Computed values

Calculations on a freestanding sheet of Ni$_{2}$AsSe$_{2}$ (bilayer, 180° twist, Se on top of Se) with rev-vdW-DF2 yield a density of states within about 0.2 eV of the Fermi level of 0.576 states/eV per atom and a binding energy of the two layers of 0.322 J/m².